HfS$_2$ (hafnium disulphide), two-dimensional crystal | revPBE | effective mass of electrons: 0.41 m₀
ordered KTa$_{0.5}$Nb$_{0.5}$O$_3$ (R3m) | DFT-LDA | effective mass of electrons: 0.40 m₀
GeSi$_{11}$ (P$\bar{4}$m2), +1.2% (001) biaxial strain | r2SCAN meta-GGA | effective mass of electrons: 0.27 m₀
ZrTiO4 (P-4m2), at 6 GPa | DFT (PBE) (remark: doubtful) | effective mass of electrons: 1.05 m₀
Be$_3$ZnSSe$_3$ (R3m) | DFT-LDA | effective mass of electrons: 0.42 m₀
ordered CdS$_{0.25}$Se$_{0.5}$Te$_{0.25}$ (P3m1) | TASK | effective mass of electrons: 0.16 m₀
MgZn3O4 (Amm2) | DFT (PBEsol) | effective mass of electrons: 0.22 m₀
Sc$_2$GeSiO$_7$ (Cm), +0.8% (010) biaxial strain | DFT (PBEsol) | effective mass of electrons: 2.34 m₀
MoCr2Si6 (C222), +1% biaxial strain in the (001) plane, other dimensions held | DFT (PBE) (remark: doubtful: the gap is so narrow that the bands may be inverted) | effective mass of electrons: 0.71 m₀
ordered Hf$_{0.5}$Zr$_{0.5}$SiO$_4$ (Amm2), external pressure of 1.5 GPa | DFT (PBEsol) | effective mass of electrons: 0.38 m₀
ordered Hf$_{0.5}$Ti$_{0.5}$O$_2$ (P$\bar{4}$2$_1$m) | r2SCAN meta-GGA (remark: doubtful) | effective mass of electrons: 3.92 m₀
cubic strontium zirconium oxide (Pm$\bar{3}$m) | DFT (PBE) | effective mass of electrons: 0.51 m₀
SrAl$_2$HfO$_6$ (R32) | DFT (PBE) | effective mass of electrons: 0.63 m₀
SnGeO4 (I41md), -1.5% biaxial strain in the (001) plane | revPBE+D3 | effective mass of electrons: 0.15 m₀
ScGa$_2$AlO$_6$ (R3), ε$_{biax}$ = -2.25% in the (0001) plane, all other strains zero | MS2 | effective mass of electrons: 0.39 m₀
ThO2 (Fm-3m), +2% biaxial strain in the (001) plane, other dimensions held | PBEsol+D3(BJ)-ATM (remark: doubtful) | effective mass of electrons: 1.49 m₀
ordered Sn$_{0.2}$Si$_{0.8}$C (R3m), ε$_{biax}$ = +3% in the (0001) plane, all other strains zero | DFT (PBEsol) | effective mass of electrons: 0.36 m₀
Li5TaO5 (C2/m), -1.6% uniaxial strain along [100] | rSCAN | effective mass of electrons: 0.95 m₀
NaAgCl$_2$ (P3m1) | DFT-LDA | effective mass of electrons: 0.35 m₀
MgSn$_3$O$_4$ (P4mm) | rev-vdW-DF2 | effective mass of electrons: 0.49 m₀
LaBaPI$_2$ (P$\bar{6}$m2), external pressure of 6 GPa | r2SCAN+rVV10 (remark: doubtful: the gap is so narrow that the bands may be inverted) | effective mass of electrons: 1.96 m₀
Pb2HfZrO6 (I4mm), -2% biaxial strain in the (110) plane | DFT (PBEsol) | effective mass of electrons: 0.30 m₀
SiO2 (P6222), -1.5% uniaxial strain along [1-100] | DFT (PBEsol) | effective mass of electrons: 0.52 m₀; vs lab value: SiO2 (amorphous): electron mass = 0.5 m_e (film, tunnelling effective mass, thermally grown thin oxide, Fowler-Nordheim tunnelling)
Mg$_2$MnSe$_3$ (C2/m) | DFT (PBEsol) | effective mass of electrons: 0.38 m₀
SnGeSiN$_4$ (I2$_1$2$_1$2$_1$) | DFT (PBEsol) | effective mass of electrons: 0.24 m₀
Bi$_2$FeAlO$_6$ (R3), +0.75% (0001) biaxial strain | DFT (PBE) (remark: doubtful) | effective mass of electrons: 7.27 m₀
Cs2AgGaCl6 (P-3m1), +1.6% uniaxial strain along [0001] | PBE+D3(BJ) | effective mass of electrons: 0.70 m₀
GeCSi2O8 (P3) | r2SCAN meta-GGA | effective mass of electrons: 0.78 m₀
LiSbBr$_4$, two-dimensional crystal | PW91 | effective mass of electrons: 0.39 m₀
zinc-blende beryllium sulphide, -2% axial strain in the [001] direction | DFT (PBE) | effective mass of electrons: 0.38 m₀
marshite (cuprous iodide) | GFN1-xTB (tight binding) | effective mass of electrons: 0.16 m₀; vs lab value: electron mass = 0.33 m_e
ordered Ta$_{0.5}$Nb$_{0.5}$VO$_5$ (Pm), external pressure of 5 GPa | r2SCAN meta-GGA (remark: doubtful) | effective mass of electrons: 1.67 m₀